Computed values

Ba2ScNbO6 in P4/mmm, No. 123 / rev-vdW-DF2 / hole mass (harmonic mean over directions): 1.569 m_e
high tridymite (silica) / revPBE+D3(BJ) (remark: doubtful) / hole mass (harmonic mean over directions): 1.458 m_e
Sr3HfSnO7 in I4mm, No. 107, +1.5% (001) biaxial strain / revPBE / hole mass (harmonic mean over directions): 1.401 m_e
Ge4SSe3 in Pm, No. 6, -1% (001) biaxial strain / DFT-LDA (remark: doubtful: the k-points may have missed a band edge, or a crossing of bands) / hole mass (harmonic mean over directions): 0.577 m_e
GeSi4C5 in I-4, No. 82, lattice fixed to that of SnSi4C5 / AM05 / hole mass (harmonic mean over directions): 0.452 m_e
NaLaZr2O6 in Pmma, No. 51, Pmma site ordering, fraction of unlike pairs = 67% / r²SCAN / hole mass (harmonic mean over directions): 1.845 m_e / energy relative to the Imm2 order: -10.15 meV/atom
monoclinic sodium azide / rev-vdW-DF2 / hole mass (harmonic mean over directions): 2.318 m_e
KScTi2O6 in Amm2, No. 38 / LAK / hole mass (harmonic mean over directions): 1.697 m_e